- rhombohedral Sn₃CuAg₂ in #167: r²SCAN+SOC energy of formation 0.1 eV/atom
- monoclinic Ta₃WSe₈ in #8, nanosheet, 1 monolayer: r²SCAN+D3(BJ) energy of formation -0.8 eV/atom
- PtCo3Ge4 in Pm: PET-OMat-S (machine-learned potential) energy of formation -0.3 eV/atom
- hexagonal La₃CrAl₃Ge₂ in #189: HSE (remark: doubtful: it includes the strain energy of another functional's geometry) energy of formation -0.7 eV/atom
- rhombohedral GeSi₇C₇Sn in #160: GGA-PBEsol energy of formation 0.1 eV/atom
- rhombohedral Yb₂Pd₃Ir in #166: r²SCAN (remark: doubtful: two programs disagree under PBEsol) energy of formation -0.8 eV/atom
- orthorhombic Sn₂PbTeO₄Br₂ in #38: MACE-MPA-0 (machine-learned potential) energy of formation -1.2 eV/atom
- monoclinic trihafnium tetranitride in #12: GGA-PBEsol energy of formation -1.7 eV/atom
- monoclinic Si₄CGe₃ in #8: LDA (remark: doubtful: it includes the strain energy of another functional's geometry) energy of formation 0.2 eV/atom
- orthorhombic Ga₅N₂P₂As in #44: PET-MAD-S 1.6+D3(BJ) (machine-learned potential) energy of formation -0.4 eV/atom
- cubic ordered InSb₀.₇₅P₀.₂₅ in #215: GGA-PBEsol energy of formation -0.1 eV/atom
- AgH3NBr in P21/m: r²SCAN+D3(BJ)-ATM energy of formation -0.5 eV/atom